[r2SCAN] amorphous Ni76Si13Cu11 (remark: a learned potential made the glass; some cells are partly ordered; this method failed its lab check): phonon thermal conductivity at 300 K = 0.96 W/m·K
[r2SCAN] amorphous Fe64P20Ta16 (remark: a learned potential made the glass; this method failed its lab check): phonon thermal conductivity at 300 K = 0.59 W/m·K
[r2SCAN] amorphous iron-gallium-boron (68 at.% Fe, 5 at.% Ga and 27 at.% B) (remark: a learned potential made the glass; this method failed its lab check): phonon thermal conductivity at 300 K = 0.82 W/m·K
[r2SCAN] amorphous Fe62Co26Zr12 (remark: a learned potential made the glass; some cells are partly ordered; this method failed its lab check): phonon thermal conductivity at 300 K = 0.83 W/m·K
[r2SCAN] amorphous cobalt-iron-boron (44 at.% Co, 43 at.% Fe and 13 at.% B) (remark: a learned potential made the glass; this method failed its lab check): phonon thermal conductivity at 300 K = 0.96 W/m·K
[r2SCAN] amorphous cobalt-iron-boron (66 at.% Co, 7 at.% Fe and 27 at.% B) (remark: a learned potential made the glass; this method failed its lab check): phonon thermal conductivity at 300 K = 0.89 W/m·K
[r2SCAN] amorphous Fe58Nb20Cr11Sc11 (remark: a learned potential made the glass; this method failed its lab check): phonon thermal conductivity at 300 K = 0.74 W/m·K
[r2SCAN] amorphous iron-cobalt-phosphorus (80 at.% Fe, 9 at.% Co and 11 at.% P) (remark: a learned potential made the glass; this method failed its lab check): phonon thermal conductivity at 300 K = 0.90 W/m·K